{"formula": "interstitial oxygen just below the titanium (0001) surface", "case": "energetically most favourable site 2.15–4.3 Å into the slab, at 1.9 O atoms per square nanometre", "xc": "rev-vdW-DF2", "remark": "magnetic, but relaxed without spin", "frozen-host frequency of the lowest-lying of the three vibrational modes of the oxygen atom [cm⁻¹]": 459, "O vibrational frequency (second highest of three modes, frozen lattice) [cm⁻¹]": 460, "highest of the three vibrational frequencies of O (host atoms fixed) [cm⁻¹]": 483}
{"formula": "Si-terminated C49-TiSi2(021) with subsurface interstitial O", "case": "axes a < c < b, the most weakly bound atom of an adsorbed layer of 9.8 O atoms/nm² (8 per cell), with the others left on the surface, most stable site 2.37 to 4.73 Å deep", "xc": "rev-vdW-DF2", "remark": "the real surface would probably be partly covered by its own adatoms; the layer reconstructs the surface, and other reconstructions may be lower; a whole plane shifted sideways, so it may depend on the slab's size", "frozen-host frequency of the lowest-lying of the three vibrational modes of the oxygen atom [cm⁻¹]": 241, "O vibrational frequency (second highest of three modes, frozen lattice) [cm⁻¹]": 426, "highest of the three vibrational frequencies of O (host atoms fixed) [cm⁻¹]": 679}
{"formula": "transition state for diffusion of O into the Mo/Si-terminated tetragonal MoSi2(110) surface", "case": "between the most stable absorbed states of O at depths ≤ 2.15 Å and 2.15–4.3 Å, at 1.9 atoms/nm²", "xc": "rev-vdW-DF2", "lower of the two O vibrational frequencies perpendicular to the path (host atoms fixed) [cm⁻¹]": 318, "O local vibrational mode (LVM) frequency, higher of two normal to the migration path, host frozen [cm⁻¹]": 597}
{"formula": "O penetration TS at Al3Ta(110) (Al-terminated)", "case": "between the most stable absorbed states of O at depths ≤ 2.15 Å and 2.15–5 Å, at 1.4 atoms/nm²", "xc": "rev-vdW-DF2", "lower of the two O vibrational frequencies perpendicular to the path (host atoms fixed) [cm⁻¹]": 378, "O local vibrational mode (LVM) frequency, higher of two normal to the migration path, host frozen [cm⁻¹]": 463}
{"formula": "O at a subsurface interstitial site of the Ni/Si-terminated NiSi(010) surface", "case": "b < a < c setting, O coverage 1.7 nm⁻², lowest-energy site 2.15–4.3 Å deep", "xc": "rev-vdW-DF2", "remark": "metastable, as a structure with a displaced host atom lies lower", "frozen-host frequency of the lowest-lying of the three vibrational modes of the oxygen atom [cm⁻¹]": 292, "O vibrational frequency (second highest of three modes, frozen lattice) [cm⁻¹]": 360, "highest of the three vibrational frequencies of O (host atoms fixed) [cm⁻¹]": 557}
{"formula": "the transition state for diffusion of O into the Si-terminated PtSi(011) surface", "case": "axes b < a < c, 1.3 O atoms/nm², between its most stable site on the surface and that up to 2.37 Å deep", "xc": "rev-vdW-DF2", "remark": "the saddle leads to a state with a displaced host atom", "lower of the two O vibrational frequencies perpendicular to the path (host atoms fixed) [cm⁻¹]": 438, "O local vibrational mode (LVM) frequency, higher of two normal to the migration path, host frozen [cm⁻¹]": 622}
{"formula": "O adsorbed on Co/Si-terminated CoSi2(110)", "case": "O adlayer at 4.9 at./nm² (4 at./cell), energetically preferred site of the most weakly held atom, rest of the layer still on the surface", "xc": "rev-vdW-DF2", "frozen-host frequency of the lowest-lying of the three vibrational modes of the oxygen atom [cm⁻¹]": 206, "O vibrational frequency (second highest of three modes, frozen lattice) [cm⁻¹]": 555, "highest of the three vibrational frequencies of O (host atoms fixed) [cm⁻¹]": 568}